Calculated properties

| formula | case | theory | remark | ¹⁷O C_Q [MHz] |
|---|---|---|---|---|
| amorphous InGaZnO4 of low density (4.75 g/cm³) | O atom (bonded to 3 In and 1 Zn; to 2 In and 1 Zn without the defect; 3.22 Å from the defect) at interstitial H (charge -1; as H on metal; nearest metals Zn at 1.7 Å, In at 1.8 Å, Zn at 2.9 Å, In at 3.2 Å and Ga at 3.3 Å) | HSE06 on r2SCAN geometries | such values missed their lab check; a learned potential made the glass; usually not the lowest form at this charge; the sign means little, as η is near 1 | 1.62 |